First-principles data

| Formula | Case | Method | Remark | Interatomic distance between bonded Br and Hf atoms [Å] | Adsorbate–substrate bond distance d(Br–Al) [Å] | Height z (z = 0 at the top heavy atom of the adsorbate-free surface) [Å] |
|---|---|---|---|---|---|---|
| amorphous Al2O3 with 7.2 OH per nm² | Br atom (bonded to Hf, and to Al of the surface) of intact adsorbed HfBr4, coverage 0.90 per nm² | r²SCAN+rVV10 | one small patch, and a learned potential made the glass; the surface is metastable, as it has a lower form; a bond of the surface opens | 2.72 | 2.55 | 0.5 |